r2SCAN gives monoclinic silver mercury vanadium oxide (AgHgVO4) [Pc] a net magnetic moment μ of 0.0 μB per atom.

r2SCAN gives scheelite LuLiF4 a net magnetic moment μ of 0.0 μB per atom.

r²SCAN+D4 gives monoclinic SbPO2F4 [C2] a net magnetic moment μ of 0.0 μB per atom.

r2SCAN gives hexagonal zirconium selenide (ZrSe) [P63/mmc] a net magnetic moment μ of 0.0 μB per atom.